crystal & symmetry & system & method & remark & result & measured \\
\hline
Hf2LiNi3Al2 & P3m1 & - & GGA-PBEsol & - & calculated band gap 0.0 eV & - \\
K3InH2F4 & C2/m & - & r²SCAN & doubtful & hole mass (harmonic mean over directions) 2.722 m_e & - \\
FeRh2Ge & I4/mmm & spins 120° spiral & LDA & - & net moment 0.0 μB/atom & FeRh2Ge (phase not stated): saturation moment per atom 0.547 μB (77 K, in 3 kOe) \\
triclinic Ca2CrAs3 & P-1, no. 2 & - & AM05 & - & density of states within about 0.4 eV of the Fermi level 0.500 states/eV per atom & - \\
trigonal SnPb5Se5Te & P3m1, no. 156 & - & GGA-PBEsol & - & energy of formation -0.5 eV/atom & - \\
orthorhombic TaCo2 & Cmmm, no. 65 & - & WC & - & calculated band gap 0.0 eV & - \\
monoclinic Mo5CrN6 & C2/m, no. 12 & - & PBEsol+SOC & - & density of states within about 0.4 eV of the Fermi level 0.574 states/eV per atom; largest spin moment on one atom 2.614 μB; largest orbital moment on one atom, in size 0.029 μB & - \\
rhombohedral Ni2VTaO6 & R3, no. 146 & - & AM05 & - & net moment 0.2 μB/atom & - \\